tetragonal WRh (P4/mmm, No. 123), (110)-oriented surface, 5.8 Å slab by PBEsol -> electron work function 4.74 eV
hexagonal Hf$_3$Pt$_2$NiAl$_3$ (P-62m, No. 189), (10-10)-oriented surface, 12.2 Å slab by HSE06 -> theoretical band-gap energy 0.00 eV